DFT results

Formula  Space group  System  Theory  Remark  Result
low-density amorphous structure of InGaZnO$_4$ at 5.53 grams per cubic centimetre  -  O atom (bonded to 1 In and 3 Zn; 3.85 Å from the defect) at an O vacancy holding one H (charge -1; as H on metal; the missing O was bonded to 1 Ga and 2 Zn; nearest metals Zn at 1.8 Å, Zn at 2.5 Å, Ga at 2.7 Å, Zn at 3.4 Å and Ga at 3.8 Å)  HSE06 on r2SCAN geometries  such values missed their lab check; a learned potential made the glass; metals trap two of the electrons, and in HSE06 such forms are almost never as stable as charge +1  C_Q(¹⁷O) 2.33 MHz
ZnO  -  N$_{\mathrm{i}}$ center, charge +2, spin 1/2, about Cs symmetry, nucleus: Zn with 4 O at 1.93 to 2.15 Å, 2.88 Å from the atom with the most spin, mean of 2 alike  r2SCAN on HSE06 geometries  this charge is never the stable one; the isotropic part lacks core polarization  isotropic hyperfine coupling constant of ⁶⁷Zn 8.94 MHz; Zn-67 anisotropic HFCC A$_{dip}$ (A∥ = A$_{iso}$ + 2A_dip) 1.13 MHz
amorphous indium gallium zinc oxide with an atomic ratio of In:Ga:Zn = 1:1:2  -  In atom (bonded to 6 O at 2.06 to 2.47 Å), defect-free, melt-quenched sample 3  HSE06 on r2SCAN geometries  such values missed their lab check, which had only other elements; a learned potential made the glass; the sign means little, as η is near 1  ¹¹⁵In quadrupolar coupling constant C_Q 227 MHz
the gas-phase reaction Te(iPr)2 + NH3 → Te(iPr)(NH2) + C3H8  -  -  transition-state theory on PBE0-D3(BJ)  not checked against measurements; the barrier from the reactants' complex may be much higher  log10 of the pseudo-first-order rate constant in s⁻¹ at 100 Pa of co-reactant and 200 °C -22.8; log10 of the pseudo-first-order rate constant in s⁻¹ at 100 Pa of co-reactant and 300 °C -18.3; log10 of the pseudo-first-order rate constant in s⁻¹ at 100 Pa of co-reactant and 400 °C -15.2
alpha-quartz SiO2  P3221  C on O's site next to interstitial H, charge 0, spin 1/2, about C1 symmetry, nucleus: H with 1 C at 1.08 Å, part of the defect, 1.08 Å from the atom with the most spin  hybrid DFT (HSE06)  -  smallest-magnitude principal value of the ¹H hyperfine tensor -20.9 MHz; ¹H principal hyperfine coupling constant (intermediate in magnitude) -53.9 MHz; largest-magnitude principal value of the ¹H hyperfine tensor -91.1 MHz
cubic In$_2$O$_3$  -  nearest-neighbor Ti$_{\mathrm{In}}$–O$_{\mathrm{i}}$ pair, charge 0, spin 1/2, on the In site with 6 O at a mean 2.19 Å, about C1 symmetry, nucleus: Ti with 7 O at 1.85 to 2.23 Å, part of the defect, 1.85 Å from the atom with the most spin  PBEsol on HSE06 geometries  this charge is never the stable one  Voronoi atomic spin population ρ -0.036 electrons
gaseous Ru(CO)3  -  name: tricarbonylruthenium  PBE0-D3(BJ)//ωB97X-D3(BJ)  not checked against measurements  IE_v 8.10 eV; adiabatic ionization potential 7.47 eV; vertical electron affinity EA_v 1.52 eV; electron affinity E(optimized neutral) − E(optimized anion) 1.81 eV; anion vertical electron detachment energy (VEDE) 2.16 eV
wurtzite AlN  P63mc  Cd on Al's site, in its lowest form at each charge  hybrid DFT (HSE06)  not checked against measurements  donor level (+/0) above E$_v$ 0.36 eV; pressure dependence of the (+1/0) level above E$_V$, d(E$_T$ − E$_V$)/dP -2 meV/GPa; shift per unit pressure of the (+1/0) trap depth measured from the conduction band edge, E$_C$ − E$_T$ 45 meV/GPa